DFT results

We ran HSE06-D3//r2SCAN+rVV10 on SiMe4 adsorbed on α-quartz SiO2(0001) with 9.7 geminal silanols per nm² (coverage 0.70 per nm², intact) (remark: the same calculation in r2SCAN+rVV10 missed its lab check) and found that its E_slab+ads − E_slab − E_ads,free is -0.35 eV.
We ran RPBE-D3//r2SCAN+rVV10 on ZnMe2 adsorbed on Si(100)-(2×1), with one Cl on each dimer atom (coverage 0.85 per nm², intact) (remark: not checked against measurements; at best metastable, as a reacted form is lower in r2SCAN+rVV10) and found that its E_slab+ads − E_slab − E_ads,free is -0.24 eV.
We ran HSE06-D3//r2SCAN+rVV10 on SiMe2(NMe2)2 adsorbed on amorphous HfO2 with 6.7 OH per nm² (coverage 0.84 per nm², intact) (remark: not checked against measurements; one small patch, and a learned potential made the glass) and found that its E_slab+ads − E_slab − E_ads,free is -1.34 eV.
When SiMe3(NHSiMe3) adsorbed on amorphous Al2O3 with 7.2 F per nm² (coverage 0.45 per nm², intact) is calculated with HSE06-D3//r2SCAN+rVV10 (remark: not checked against measurements; one small patch, and a learned potential made the glass; the surface is metastable, as it has a lower form; a bond of the surface opens), the E_slab+ads − E_slab − E_ads,free is -1.86 eV.